1. BeZnSe2 in I-42d: DFT-r2SCAN static dielectric constant 8.7
2. SrCaMgN₆C₆O₆ in R3: DFT-PBEsol static dielectric constant 10.7
3. NaCaCdInBr₆ in R3: DFT-r2SCAN static dielectric constant 11.3
4. ZnCd₄In₂S₈ in I4̄m2: DFT-r2SCAN static dielectric constant 9.5